At the PBEsol level, Ru (Fm-3m, #225) (strained along the (110) plane normal, no lateral cell relaxation) (remark: not checked against measurements; in r2SCAN an instability sets in before the peak) shows an ideal strength in uniaxial strain (first peak of the true stress) of 55.3 GPa and an engineering tensile strain at the peak stress of 21 %.